First-principles data

## MgAu₆Zn₅ (Cmmm)
r²SCAN results
resistivity–mean free path product along the worst axis: 10.6 ×10⁻¹⁶ Ω m²

## YRuRh (Imma)
r²SCAN results
resistivity–mean free path product along the worst axis: 17.8 ×10⁻¹⁶ Ω m²

## Ca2Ir3Sn (R-3m)
r²SCAN results
resistivity–mean free path product along the worst axis: 16.9 ×10⁻¹⁶ Ω m²

## NiPt₂Ag (R3m)
r²SCAN results
resistivity–mean free path product along the worst axis: 12.4 ×10⁻¹⁶ Ω m²
transport spin polarization Pt: 13 %

## BaPt2Zn5 (Immm)
r²SCAN results
resistivity–mean free path product along the worst axis: 24.0 ×10⁻¹⁶ Ω m²

## Y4Mg3Pt (P4/mmm)
r²SCAN results
resistivity–mean free path product along the worst axis: 22.5 ×10⁻¹⁶ Ω m²

## SrAlSi₂ (Pnma)
r²SCAN results
resistivity–mean free path product along the worst axis: 124 ×10⁻¹⁶ Ω m²

## Ca₂Ni₇GaP₃ (I-4m2)
r²SCAN results
resistivity–mean free path product along the worst axis: 160 ×10⁻¹⁶ Ω m²

## Ca2Au4Zn3Al (P-4m2)
r²SCAN results
resistivity–mean free path product along the worst axis: 24.7 ×10⁻¹⁶ Ω m²

## SmAuPb (P6₃/mmc)
r²SCAN results
resistivity–mean free path product along the worst axis: 45.0 ×10⁻¹⁶ Ω m²

## Y3Ag2In4 (C2/m)
r²SCAN results
resistivity–mean free path product along the worst axis: 30.5 ×10⁻¹⁶ Ω m²
transport spin polarization Pt: 16 %

## Zr2RhAl3 (P63/mmc)
r²SCAN results
resistivity–mean free path product along the worst axis: 24.9 ×10⁻¹⁶ Ω m²
transport spin polarization Pt: 9 %

## SrAgGe (Imm2)
r²SCAN results
resistivity–mean free path product along the worst axis: 48.1 ×10⁻¹⁶ Ω m²

## Sr8TlIn2 (C2/m)
r²SCAN results
resistivity–mean free path product along the worst axis: 166 ×10⁻¹⁶ Ω m²
transport spin polarization Pt: 93 %

## CaLaPdSi3 (Fmmm)
r²SCAN results
resistivity–mean free path product along the worst axis: 85.1 ×10⁻¹⁶ Ω m²

## Ni3IrGa4 (I4/mmm)
r²SCAN results
resistivity–mean free path product along the worst axis: 20.8 ×10⁻¹⁶ Ω m²
transport spin polarization Pt: 29 %